Simulation summary

adsorbate-free Ge(100) with buckled Ge-Ge dimers in a p(2×2) arrangement, surface Ge atom (bonded to 3 Ge, and to C of the adsorbate; 0.5 Å below the adsorbate-free surface's top heavy atom) beside intact adsorbed Pt(MeCp)Me3, coverage 0.78 per nm² | HSE06 ΔSCF on r²SCAN+rVV10 geometries (remark: its lab check passed, but had no case like this; partly dissociated, with a bond stretched by over 18%; a 3p hole stands in for the 3d one; at best metastable, as a reacted form is lower) | EB(Ge 3d5/2) (adsorbate-free surface E_vac = 0, calibrated to one experimental line) 33.94 eV | Ge 3d5/2 chemical shift referenced to the substrate's own Ge 3d5/2 line 0.12 eV